[r2SCAN+rVV10] trigonal Br3CsRb2 (P-3m1, No. 164): nearest-neighbour Rb–Br distance = 3.43 angstrom, nearest-neighbour Cs–Br distance = 3.59 angstrom
[r2SCAN meta-GGA] orthorhombic Si6TaTi2 (C222, No. 21): distance between nearest silicon atoms = 2.53 angstrom, nearest-neighbour Ti–Si distance = 2.58 angstrom, nearest-neighbour Ta–Si distance = 2.62 angstrom
[r2SCAN meta-GGA] rhombohedral H3O3Y (R-3, No. 148): nearest-neighbour O–H distance = 0.98 angstrom, nearest-neighbour Y–O distance = 2.26 angstrom
[r2SCAN meta-GGA] tetragonal Sb9ZnZr5 (P4/n, No. 85): nearest-neighbour Zn–Sb distance = 2.68 angstrom, nearest-neighbour Zr–Sb distance = 2.99 angstrom
[r2SCAN meta-GGA] tetragonal K2O4PtRb (I-4m2, No. 119): nearest-neighbour Pt–O distance = 1.88 angstrom, nearest-neighbour K–O distance = 2.64 angstrom, nearest-neighbour Rb–O distance = 2.92 angstrom
[r2SCAN meta-GGA] tetragonal Pd9Sc2Ti (P4/mmm, No. 123): distance between nearest palladium atoms = 2.73 angstrom, nearest-neighbour Ti–Pd distance = 2.73 angstrom, nearest-neighbour Sc–Pd distance = 2.79 angstrom
[r2SCAN meta-GGA] rhombohedral La2Mg16Ru (R3m, No. 160): nearest-neighbour La–Ru distance = 2.49 angstrom, distance between nearest magnesium atoms = 2.88 angstrom, nearest-neighbour Mg–Ru distance = 2.90 angstrom, nearest-neighbour La–Mg distance = 3.44 angstrom
[r2SCAN meta-GGA] hexagonal CeGaNi (P-62m, No. 189): nearest-neighbour Ni–Ga distance = 2.55 angstrom, nearest-neighbour Ce–Ni distance = 2.85 angstrom
[r2SCAN meta-GGA] LaPdAuIn (R3m): nearest-neighbour Pd–In distance = 2.76 angstrom, nearest-neighbour Au–In distance = 2.93 angstrom, nearest-neighbour La–Pd distance = 2.95 angstrom
[r2SCAN meta-GGA] tetragonal Al2MoPt9 (P4/mmm, No. 123): nearest-neighbour Pt–Al distance = 2.70 angstrom, nearest-neighbour Mo–Pt distance = 2.76 angstrom, distance between nearest platinum atoms = 2.76 angstrom
[r2SCAN meta-GGA] KNaHfS3 (C2/m): nearest-neighbour Hf–S distance = 2.56 angstrom, nearest-neighbour Na–S distance = 2.79 angstrom, nearest-neighbour K–S distance = 3.04 angstrom
[r2SCAN+U] Fe2V4O13 (P21/c): nearest-neighbour V–O distance = 1.65 angstrom, nearest-neighbour Fe–O distance = 1.95 angstrom